Computed values

At the PBE level, L21 InCu2Ce shows a ΔH$_{f}$ of -0.25 eV atom⁻¹.

At the r2SCAN level, Zr$_{3}$Fe$_{2}$H$_{8}$ (space group Cmmm) shows a calculated density of 5.91 g cm⁻³, a decomposition energy ΔE$_{d}$ (compound minus competing phases) of 58 meV per atom, a cohesion energy of 3.85 eV atom⁻¹ and a total density of states (TDOS) at E$_{F}$ of 0.10 per eV per atom.